Computed values

According to r2SCAN, hexagonal close-packed Ru has an imaginary part of the interband dielectric function at 0.5 eV of 24, an imaginary part of the interband dielectric function at 0.75 eV of 27, an imaginary part of the interband dielectric function at 1 eV of 43, an imaginary part of the interband dielectric function at 1.25 eV of 29, an imaginary part of the interband dielectric function at 1.5 eV of 35 and an imaginary part of the interband dielectric function at 2 eV of 58.

At the r2SCAN+rVV10 level, BaSrAu2Bi2 [P-3m1] shows an imaginary part of the interband dielectric function at 0.5 eV of 8.6, an imaginary part of the interband dielectric function at 0.75 eV of 10, an imaginary part of the interband dielectric function at 1 eV of 9.7, an imaginary part of the interband dielectric function at 1.25 eV of 8.2, an imaginary part of the interband dielectric function at 1.5 eV of 14 and an imaginary part of the interband dielectric function at 2 eV of 24.

At the r2SCAN level, Cu2Ga4Sr3 [#12] shows an imaginary part of the interband dielectric function at 0.5 eV of 63, an imaginary part of the interband dielectric function at 0.75 eV of 45, an imaginary part of the interband dielectric function at 1 eV of 37, an imaginary part of the interband dielectric function at 1.25 eV of 22, an imaginary part of the interband dielectric function at 1.5 eV of 22 and an imaginary part of the interband dielectric function at 2 eV of 13.

According to r2SCAN, Sc8As3PTe4 [R-3m] has an imaginary part of the interband dielectric function at 3 eV of 8.7 and an imaginary part of the interband dielectric function at 5 eV of 9.3.

According to r2SCAN, HfRhSi [#62] has an imaginary part of the interband dielectric function at 0.5 eV of 24, an imaginary part of the interband dielectric function at 0.75 eV of 17, an imaginary part of the interband dielectric function at 1 eV of 20, an imaginary part of the interband dielectric function at 1.25 eV of 26, an imaginary part of the interband dielectric function at 1.5 eV of 26 and an imaginary part of the interband dielectric function at 2 eV of 23.

According to r2SCAN, YZn6Zr5 [#71] has an imaginary part of the interband dielectric function at 0.5 eV of 30, an imaginary part of the interband dielectric function at 0.75 eV of 35, an imaginary part of the interband dielectric function at 1 eV of 29, an imaginary part of the interband dielectric function at 1.25 eV of 25, an imaginary part of the interband dielectric function at 1.5 eV of 26 and an imaginary part of the interband dielectric function at 2 eV of 26.

At the r2SCAN+rVV10 level, BaCaNi [#11] shows an imaginary part of the interband dielectric function at 0.5 eV of 51, an imaginary part of the interband dielectric function at 0.75 eV of 32, an imaginary part of the interband dielectric function at 1 eV of 24, an imaginary part of the interband dielectric function at 1.25 eV of 17, an imaginary part of the interband dielectric function at 1.5 eV of 18 and an imaginary part of the interband dielectric function at 2 eV of 11.

According to r2SCAN, Co3P4Y2 [#115] has an imaginary part of the interband dielectric function at 0.5 eV of 51, an imaginary part of the interband dielectric function at 0.75 eV of 39, an imaginary part of the interband dielectric function at 1 eV of 23, an imaginary part of the interband dielectric function at 1.25 eV of 18, an imaginary part of the interband dielectric function at 1.5 eV of 17 and an imaginary part of the interband dielectric function at 2 eV of 15.

According to r2SCAN+rVV10, BaSrRh2Si2 [P4mm] has an imaginary part of the interband dielectric function at 3 eV of 8.2 and an imaginary part of the interband dielectric function at 5 eV of 4.4.

According to r2SCAN, AuGa2In [#11] has an imaginary part of the interband dielectric function at 3 eV of 10 and an imaginary part of the interband dielectric function at 5 eV of 3.0.

At the r2SCAN level, CaMgAu4 [C2/m] shows an imaginary part of the interband dielectric function at 3 eV of 5.3 and an imaginary part of the interband dielectric function at 5 eV of 5.3.

At the r2SCAN level, C2InSnY4 [#187] shows an imaginary part of the interband dielectric function at 3 eV of 6.5 and an imaginary part of the interband dielectric function at 5 eV of 8.8.

At the r2SCAN level, Mg2PdSn [P63/mmc] shows an imaginary part of the interband dielectric function at 3 eV of 18 and an imaginary part of the interband dielectric function at 5 eV of 5.4.

According to r2SCAN, ClGe2La3 [#71] has an imaginary part of the interband dielectric function at 3 eV of 10 and an imaginary part of the interband dielectric function at 5 eV of 7.5.

According to r2SCAN, ordered W0.5Mo0.5NiP2 [#187] has an imaginary part of the interband dielectric function at 0.5 eV of 30, an imaginary part of the interband dielectric function at 0.75 eV of 34, an imaginary part of the interband dielectric function at 1 eV of 25, an imaginary part of the interband dielectric function at 1.25 eV of 20, an imaginary part of the interband dielectric function at 1.5 eV of 18 and an imaginary part of the interband dielectric function at 2 eV of 19.

According to r2SCAN, AuSi3Th2 [#187] has an imaginary part of the interband dielectric function at 3 eV of 16 and an imaginary part of the interband dielectric function at 5 eV of 10.

At the r2SCAN level, B6TiV2 [#191] shows an imaginary part of the interband dielectric function at 3 eV of 15 and an imaginary part of the interband dielectric function at 5 eV of 9.1.

At the r2SCAN level, Cu6HfSc5 [#65] shows an imaginary part of the interband dielectric function at 3 eV of 8.3 and an imaginary part of the interband dielectric function at 5 eV of 7.1.

At the r2SCAN level, Au6ScZn8 [#148] shows an imaginary part of the interband dielectric function at 0.5 eV of 88, an imaginary part of the interband dielectric function at 0.75 eV of 51, an imaginary part of the interband dielectric function at 1 eV of 35, an imaginary part of the interband dielectric function at 1.25 eV of 28, an imaginary part of the interband dielectric function at 1.5 eV of 23 and an imaginary part of the interband dielectric function at 2 eV of 23.

At the r2SCAN level, Pd7Y [#225] shows an imaginary part of the interband dielectric function at 0.5 eV of 112, an imaginary part of the interband dielectric function at 0.75 eV of 58, an imaginary part of the interband dielectric function at 1 eV of 50, an imaginary part of the interband dielectric function at 1.25 eV of 29, an imaginary part of the interband dielectric function at 1.5 eV of 18 and an imaginary part of the interband dielectric function at 2 eV of 13.

According to r2SCAN, HfMn2Nb [#139] has an imaginary part of the interband dielectric function at 3 eV of 15 and an imaginary part of the interband dielectric function at 5 eV of 8.7.

According to r2SCAN, GaPd3 [#127] has an imaginary part of the interband dielectric function at 0.5 eV of 34, an imaginary part of the interband dielectric function at 0.75 eV of 37, an imaginary part of the interband dielectric function at 1 eV of 42, an imaginary part of the interband dielectric function at 1.25 eV of 39, an imaginary part of the interband dielectric function at 1.5 eV of 31 and an imaginary part of the interband dielectric function at 2 eV of 19.

At the r2SCAN level, La2Ir3ZnAs4 [P-4m2] shows an imaginary part of the interband dielectric function at 0.5 eV of 45, an imaginary part of the interband dielectric function at 0.75 eV of 28, an imaginary part of the interband dielectric function at 1 eV of 20, an imaginary part of the interband dielectric function at 1.25 eV of 19, an imaginary part of the interband dielectric function at 1.5 eV of 15 and an imaginary part of the interband dielectric function at 2 eV of 14.

According to r2SCAN, Nb2AuIn [I4/mmm] has an imaginary part of the interband dielectric function at 0.5 eV of 52, an imaginary part of the interband dielectric function at 0.75 eV of 19, an imaginary part of the interband dielectric function at 1 eV of 20, an imaginary part of the interband dielectric function at 1.25 eV of 19, an imaginary part of the interband dielectric function at 1.5 eV of 20 and an imaginary part of the interband dielectric function at 2 eV of 20.